| Formula | Space group | Case | Theory | Mean surface energy [J/m²] | Mean tensile surface stress averaged over directions [N/m] |
|---|---|---|---|---|---|
| (10-11)-oriented MnNb3S6 surface | P6322, no. 182 | S-terminated, with Nb, S, S, Nb, S, S, Nb, S and Mn beneath and, on the other side, S-terminated, with Nb, S, S, Nb, S and Mn beneath | r2SCAN | 1.34 | 0.2 |
| (11-21)-oriented HfPtAl surface | P-62m, no. 189 | terminated by 2 Pt, with 2 Hf beneath and, on the other side, PtAl-terminated, with Hf beneath | r2SCAN | 1.84 | 1.8 |
| (11-21)-oriented Sm2Zn6Ge3 surface | P-62m, no. 189 | terminated by half a plane of Zn, with Ge beneath and, on the other side, terminated by half a plane of Zn, with 4 Zn beneath | r2SCAN | 1.08 | 1.3 |
| (100)-oriented Mg6Si2N surface | Fm-3m, no. 225 | Mg4N-terminated, with Mg2Si2 beneath and, on the other side, Mg2Si2-terminated, with Mg4N beneath | r2SCAN | 1.06 | 1.1 |
| (211)-oriented EuFe4P12 surface | Im-3, no. 204 | P-terminated, with EuFe (out of EuFe2) and P beneath and, on the other side, terminated by Fe (out of EuFe2), with P beneath | r2SCAN | 1.72 | -0.5 |
| (100)-oriented La2MnAgAs2O2 surface | P-4m2, no. 115 | LaAgAsO-terminated, with LaMnAsO beneath and, on the other side, LaMnAsO-terminated, with LaAgAsO beneath | r2SCAN | 1.00 | 0.2 |
| Ca2Al3Si4 | Cmc21 | (001) surface, ending in half a plane of Ca over Al and, on the other side, ending in half a plane of Ca over 2 Si | r2SCAN | 0.79 | 1.2 |
| mohite (dicopper tin trisulfide) | - | (010) face, S-terminated, with 2 Cu beneath and, on the other side, CuSnS2-terminated, with CuSnS2 beneath | r2SCAN | 0.44 | 0.5 |